Calculated properties

crystal & symmetry & method & density of states at the Fermi level [per eV per atom] \\
\hline
Au5Si & P1 & r2SCAN & 0.23 \\
Sn1 Zr4 & Imma, no. 74 & r2SCAN & 0.88 \\
Al5 Rh4 Zr1 & P4/mmm, no. 123 & r2SCAN & 0.28 \\
Al2 Au6 Cu1 & Fmmm, no. 69 & r2SCAN & 0.27 \\
Au5 Mn2 & C2/m, no. 12 & r2SCAN & 0.25 \\
Ca2Cu4GeSb3 & P-4m2 & r2SCAN & 0.29 \\
Ca1 In1 Y1 & P3m1, no. 156 & r2SCAN & 0.19 \\
Al4 Fe2 Hf1 Sc1 & Pm, no. 6 & r2SCAN & 0.51 \\
Dy2Cu12Ga5 & R-3m & r2SCAN & 0.41 \\
YNbRu2 & Fm-3m & r2SCAN & 0.17 \\
Mg1 Ni1 Si2 & P2_1/m, no. 11 & r2SCAN & 0.28 \\
Pt2 Sc2 Si1 & C2/c, no. 15 & r2SCAN & 0.43 \\